With MACE-MPA-0 (machine-learned potential), we obtain for CrPt7 [Fm-3m] a compression modulus of 250 GPa. Calculations on La3Rh2In2Ga [#38] with HSE06 yield a compression modulus of 61 GPa. Calculations on Ir4NiPd4 [#44] with PET-OMat-S (machine-learned potential) yield a compression modulus of 242 GPa. Calculations on Co2CuSn4 [#166] with PBEsol yield a compression modulus of 111 GPa. With WC, we obtain for Ag2TlInS4 [#82] a compression modulus of 62 GPa. With r2SCAN, we obtain for RuNiCu2 [#160] a compression modulus of 209 GPa. With HSE06, we obtain for InAlPSb [#156] a compression modulus of 59 GPa. With PBEsol, we obtain for SrPtIn [#198] a compression modulus of 52 GPa.